Calculated properties

Compound & Case & Theory & Remark & Result \\
\hline
low-density amorphous InGaZnO$_{4}$ (5.53 g/cm³) & O atom (bonded to 1 In and 2 Ga; to 2 In and 2 Ga without the defect; 2.28 Å from the defect) at interstitial H (charge -1; as H on metal; nearest metals Ga at 1.6 Å, In at 2.5 Å, In at 2.5 Å, Zn at 2.6 Å and Ga at 2.6 Å) & r2SCAN & such values missed their lab check; a learned potential made the glass; usually not the lowest form at this charge; the sign means little, as η is near 1 & C_Q(¹⁷O) -3.03 MHz; EFG tensor asymmetry 0.95 \\
amorphous multicomponent oxide with In, Ga and Zn cations in a mole ratio of 5:1:3 & O atom (bonded to 1 In and 2 Ga; 2.95 Å from the defect) at an O vacancy holding one H (charge -1; as H on metal; the missing O was bonded to 2 In, 1 Ga and 1 Zn; nearest metals Ga at 2.0 Å, In at 2.2 Å, In at 2.2 Å, Zn at 2.3 Å and In at 3.4 Å) & HSE06 on r2SCAN geometries & such values missed their lab check; a learned potential made the glass; it may ionize in a larger cell; metals trap two of the electrons, and in HSE06 such forms are almost never as stable as charge +1 & C_Q(¹⁷O) 5.77 MHz \\
amorphous multicomponent oxide with In, Ga and Zn cations in a mole ratio of 2:1:1 & O atom (bonded to 3 In and 1 Ga at 2.00 to 2.26 Å), defect-free, quenched sample 6 & r2SCAN & such values missed their lab check; a learned potential made the glass & C_Q(¹⁷O) -1.49 MHz; EFG tensor asymmetry 0.74 \\